First-principles data

r2SCAN+rVV10 predicts that the reaction SnH3* + H* → SnH2* + H2(g) (elimination from an adsorbed fragment; the group's H leaves with the other site's H) at neighbouring atoms of two dimers in one row (Ge-SnH3 and Ge-H) on otherwise H-covered Si(001)-2×1 (2.36 nm² cell) has a transition-state interatomic distance of the H–H bond made in the reaction of 0.78 Å, a R(Sn-H) in the transition-state geometry, bond broken of 2.56 Å, a R(Ge-H) in the transition-state geometry, bond broken of 2.27 Å and a lower bound on ν‡ (imaginary mode, absolute value) of 69 cm^-1.
r2SCAN+rVV10 gives the reaction O-H* + Si3H8 → O-SiH(SiH3)2* + H2 on amorphous Si2N2O substrate exposing 1.7 NH2, 3.4 OH and 3.4 NH sites per square nanometer (1.18 nm² surface unit cell) (remark: one patch of a glass that a learned potential made; the slab has a lower form) a H-H separation at the saddle point (bond formed in the reaction) of 1.27 Å, a d_TS(Si–O) of the bond formed in the reaction of 1.81 Å, an O–H separation at the saddle point for the bond that breaks of 1.08 Å, a Si–H separation at the saddle point for the bond that breaks of 1.89 Å, a lower limit on the imaginary-mode wavenumber at the TS of 895 cm^-1 and a ΔZPE‡ relative to the separated reactants of -0.09 eV.